spinel Y2CdS4 (Fd-3m) by a calculation of effective masses (r2SCAN on HSE06's structure, without spin-orbit coupling) → magnitude of the exchange splitting of the conduction band edge 0.00 eV, energy separation to the next conduction band at the CBM 1.17 eV, minimum VB1–VB2 splitting over states near the VBM 0.00 eV, hole effective mass in the lightest direction 1.10 m_e, hole effective mass in the heaviest direction 1.10 m_e, abs(E_v↑ − E_v↓) 0.00 eV
KLiS (P4/nmm) by HSE06 → calculated E_g^dir 4.19 eV
Ti5Os (C2/m) by r2SCAN → width of the hyperbolic energy window 0.00 eV, C*_ab 1, perceptual lightness L* 78, color coordinate a* -1, yellowness (b*) 0.0, minimum plasma frequency over polarization directions 2.76 eV
Gd2Si2O7 (P-1) by HSE06 → calculated band gap 6.41 eV
LaCuAl6(001) slab (P4/mmm) by r2SCAN → workfunction 3.26 eV
pseudocubic Si3P4 (P-43m) by r2SCAN → lattice contribution to the thermal conductivity at room temperature, maximized over direction (Boltzmann equation, r2SCAN functional) 38.95 W/(m·K), r2SCAN isotope effect P = (κ_pure − κ_nat)/κ_nat on the lattice thermal conductivity at room temperature 2.06 %
Mg3IrO6 (R-3) by HSE06 → calculated E_g^dir 1.94 eV, bandgap calculated with spin–orbit coupling (SOC) 1.60 eV
perovskite SrHfS3(010) slab by r2SCAN+rVV10 → surface energy σ 0.84 J m-2